Computed values

Q: What does SevenNet-l3i5 (machine-learned potential) give for Bi1 Fe2 O6 Ti1 [R3] (+3% biaxial strain in the (0001) plane)?
A: The E(ε) − E(0) is 16.94 meV per atom and the average in-plane stress (tensile positive) is 7.446 GPa.

Task: estimate the PBE+D3 result for Cu2 In1 La2 [P4/mbm].
Answer: heat of formation -0.30 eV atom⁻¹

Task: estimate the DFT-r2SCAN result for Mg2 O3 Zn1 [P-3m1].
Answer: volume per atom 9.4 A^3/atom

Q: What does r²SCAN+rVV10 give for WMoO4 [P-6m2] (remark: without LO-TO splitting)?
A: The highest phonon wavenumber at q = 0 (without LO–TO splitting) is 743 cm⁻¹.

Task: estimate the DFT-PBEsol result for Al2 N5 Sc3 [Immm] (+3% shear strain between [100] and [001]).
Answer: electron effective mass 0.35 m_e

Task: estimate the DFT-PBE result for HfW2N3 [P-3m1] (at 4 GPa).
Answer: volume strain ε_V -1.233 %

Task: estimate the PET-OMat-S (machine-learned potential) result for Al1 Ga2 N4 Sc1 [P3m1] (+2.4% biaxial strain in the (0001) plane).
Answer: volume per atom 12.6 A^3/atom

Task: estimate the revPBE+SOC result for Sr2MgWO6 [I4/m].
Answer: volume per atom 13.0 A^3/atom